The reaction HfCp2Cl2 → C10H9Cl2Hf* + H* (by C-H scission; HfCp2Cl2 = dichlorobis(cyclopentadienyl)hafnium) on clean molybdenum (110) surface (1.12 nm² supercell) was studied in optB88-vdW//r2SCAN+rVV10 (remark: not checked against measurements), where its reaction energy from the separated reactants to the adsorbed products, with the surface annealed equals -3.95 eV.

the bimolecular surface reaction of Al(CH3)2 and RuCl4 adsorbates to Al(CH3)2Cl and RuCl3 adsorbates on the (0001) face of ruthenium was studied in RPBE//rev-vdW-DF2 (remark: this method puts whole depositions too far uphill), where its ΔE_rxn (species adsorbed separately) equals 0.45 eV.